DFT results

1. InHf2S4 (R-3m): DFT (r2SCAN) volume 25.1 A^3/atom